When the hydrogen-fluorine pair (H_i–F_i) in alpha-quartz silica (P3221, No. 154) (charge -1, spin 1/2, about C1 symmetry, nucleus: F with 1 Si at 1.70 Å, part of the defect, 2.55 Å from the atom with the most spin) is calculated with HSE06 (remark: this charge is never the stable one; in a test radical the isotropic part was over 25% off the all-electron value), the smallest-magnitude principal value of the ¹⁹F hyperfine tensor is -10.9 MHz, the middle-magnitude ¹⁹F HFC tensor principal component is -11.6 MHz, the principal fluorine-19 hyperfine coupling of greatest magnitude is 53.0 MHz and the core-polarization contribution to the isotropic ¹⁹F hyperfine constant is -12.2 MHz.
We ran HSE06 on the fluorine-fluorine pair (F_i–F_O) in m-hafnium oxide (charge -1, spin 1/2, on the O site with 3 Hf at a mean 2.08 Å, about C1 symmetry, nucleus: F with 3 Hf at 2.18 to 2.30 Å, 1 F at 2.23 Å and 1 O at 2.39 Å, part of the defect, 2.3 Å from the atom with the most spin) (remark: in a test radical the isotropic part was over 25% off the all-electron value) and found that its smallest-magnitude principal value of the ¹⁹F hyperfine tensor is 0.15 MHz, its middle-magnitude ¹⁹F HFC tensor principal component is 0.90 MHz, its principal fluorine-19 hyperfine coupling of greatest magnitude is 15.3 MHz and its core-polarization contribution to the isotropic ¹⁹F hyperfine constant is -1.87 MHz.